Computed values

Crystal & Symmetry & System & experiment & Functional & Result \\
\hline
monoclinic ordered Mg0.5Cd0.5SnO2 & No. 6 & - & - & r2SCAN+D3(BJ) & calculated band gap 0.72 eV \\
Sr2TiNbO6 & Fm-3m & +0.5% uniaxial strain along [110] & - & PET-MAD-S 1.6 (machine-learned potential) & volume 12.6 Å³/atom \\
gray selenium & - & - & shear modulus = 9.2 GPa (trigonal, isotropic value for single-crystal data), Young's modulus = 24 GPa, C11 = 18.7 GPa (hexagonal, single crystal, 300 K), C12 = 7.1 GPa (hexagonal, single crystal, 300 K), C13 = 26.2 GPa (hexagonal, single crystal, 300 K) & PBE & shear modulus (Hill average) 6.40 GPa; Young's modulus (Hill average) 15.67 GPa; elastic constant C11 7.59 GPa; elastic constant C12 2.52 GPa; elastic constant C13 9.25 GPa \\
tetragonal O4TiV & No. 119 & (001) plane strained biaxially by +2.4% & - & PBE & calculated band gap 0.00 eV \\